Computed values

r2SCAN+rVV10 gives orthorhombic Ba2 Bi2 Mg1 (No. 36) an energy above the hull (EAH) of 0.0 meV atom⁻¹, a cohesive energy per atom of 3.29 eV/atom, a calculated density of 5.98 g/cm^3 and a DFT+SOC formation energy of -1.005 eV/atom. r2SCAN+U gives orthorhombic O4 Ta1 V1 (No. 65) an elastic stiffness C44 of 92.3 GPa, an elastic stiffness C55 of 104 GPa and an elastic stiffness C66 of 42.5 GPa. r²SCAN predicts that tetragonal Nb2 Rh9 Ti1 (No. 123) has an unscreened Drude plasma energy of 5.56 eV, a minimum Drude plasma frequency over polarization directions of 5.20 eV, a ħω of the lowest plasmon of 9.63 eV, a fraction of incident sunlight absorbed by an opaque specimen of 35 %, a visible light transmission (VLT) through a 10 nm film of 9 % and a width of the hyperbolic region of 0.00 eV. r2SCAN+rVV10 gives monoclinic O8 P2 Sn1 Ti1 (No. 11) an average Bader charge of Ti of 2.39 e, an average Bader charge of Sn of 1.57 e, an average Bader charge of P of 3.87 e and an average Bader charge of O of -1.46 e. r²SCAN gives rhombohedral Fe9 La1 Ti2 (No. 166) a Fe 3d orbital occupancy per atom of 6.7 and a normalized first moment of the occupied Fe 3d projected density of states about EF of -2.52 eV. r2SCAN+rVV10 predicts that LaYSe3 (Pmmn) has an electric field gradient (EFG) Vzz at lanthanum nuclei of 11.0 ×10²¹ V/m², a η of the EFG at La of 0.66, a magnitude of the La quadrupole coupling constant of 54.7 MHz, a maximum lanthanum nuclear quadrupole resonance (NQR) frequency of 11.2 MHz, an electric field gradient (EFG) Vzz at yttrium nuclei of 1.84 ×10²¹ V/m² and a η of the EFG at Y of 0.34. r²SCAN gives spinel CdCr2Se4 a η of the EFG at Se of 0.00. r²SCAN gives rhombohedral As1 La1 O3 (No. 160) an effective mass of electrons of 1.10 m_e. r²SCAN predicts that tetragonal Mn1 Pd15 Ti4 (No. 123) has a Ti 3d orbital occupancy per atom of 2.6, a normalized first moment of the occupied Ti 3d projected density of states about EF of -2.64 eV, a Mn 3d orbital occupancy per atom of 5.4, a normalized first moment of the occupied Mn 3d projected density of states about EF of -3.01 eV, a Pd 4d orbital occupancy per atom of 9.3 and a normalized first moment of the occupied Pd 4d projected density of states about EF of -3.14 eV. r²SCAN gives Mg6Zn2Al (Immm) an average Bader charge of Mg of 1.35 e, an average Bader charge of Zn of -2.55 e and an average Bader charge of Al of -3.01 e. r2SCAN+rVV10 gives CsNaHgS2 (Cmme) a shortest Hg–S bond length of 2.33 Å, a shortest Na–S bond length of 2.77 Å and a shortest Cs–S bond length of 3.69 Å. r²SCAN predicts that tetragonal H1 Si1 Ta2 (No. 140) has a reflectivity for light of wavelength 450 nm of 49 %, a reflectivity for light of wavelength 550 nm of 50 %, a reflectivity for light of wavelength 633 nm of 48 % and a reflectivity for light of wavelength 650 nm of 48 %. HSE gives Mg3In2Cl8 (C2/m) a calculated minimum direct band gap of 4.56 eV and a calculated fundamental gap including spin–orbit effects of 4.33 eV. r²SCAN gives monoclinic Ca8 Ga2 Pd1 (No. 12) a resistivity–mean free path product along the worst axis of 40.5 ×10⁻¹⁶ Ω m². r²SCAN predicts that tetragonal Mn2 P1 Pt8 (No. 123) has a reflectivity for light of wavelength 450 nm of 62 %, a reflectivity for light of wavelength 550 nm of 58 %, a reflectivity for light of wavelength 633 nm of 61 % and a reflectivity for light of wavelength 650 nm of 62 %. r²SCAN predicts that rhombohedral Cu1 Pd2 Y4 (No. 166) has a shear modulus μ of 24.5 GPa, an elastic modulus of 66.2 GPa, a Poisson's coefficient ν of 0.35, a calculated density of 6.29 g/cm^3, a bulk modulus under hydrostatic loading of 72.8 GPa and an A^U of 0.87.